At the HSEsol level, HgBiP in P3m1 (on the lattice of HgSbP) shows a computed band gap of 0.0 eV.

At the DFT (PBEsol) level, Al2NiCo2 in No. 160 shows a computed band gap of 0.0 eV.

According to DFT (PBEsol), PbGe2Si5 in No. 156 has a computed band gap of 0.0 eV.

At the r2SCAN+D3(BJ) level, Sn2Al3RhZr3 in No. 189 shows a computed band gap of 0.0 eV.

Measurements on Nb2O5 (amorphous) find a band gap of 3.4 eV. According to HSE06 hybrid DFT, R-Nb2O5 in C2/m has a computed band gap of 3.6 eV.

According to r2SCAN+SOC, RuMnTa2 in No. 225 has a computed band gap of 0.0 eV.

In the lab, SiO2 (quartz, P3121) at ambient pressure shows a band gap of 9.0 eV (approximate). According to HSE06 hybrid DFT, α-quartz SiO2 in P3221 (at 1.5 GPa) has a computed band gap of 7.9 eV.

According to HSE06 hybrid DFT, ordered MgTe0.5Se0.5 in No. 26 has a computed band gap of 3.1 eV.

At the MN15-L level, Ti3S3Se2Te in R3 (+3.6% uniaxial strain along [0001]) shows a computed band gap of 0.0 eV.

According to DFT (PBEsol), MgTiGa2 in P4/mmm (on the lattice of MgZrGa2) has a computed band gap of 0.0 eV.

In the lab, unstrained GaSb (cubic, F-43m) shows a band gap of 0.7 eV (300 K). At the HSE06 hybrid DFT level, zinc-blende GaSb in F-43m (-3% biaxial strain in the (110) plane) shows a computed band gap of 0.7 eV.

According to HSE06 hybrid DFT, Ga3Sc2La in No. 123 ((001)-plane biaxial strain: +1.6%) has a computed band gap of 0.0 eV.